monoclinic CuRuZn2 in C2/m, monoclinic, V_Ru[0] center, relative to the pure elements, supercell of 36 atoms
functional: HSE
remark: doubtful: it includes the strain energy of another functional's geometry
energy of formation: 0.9 eV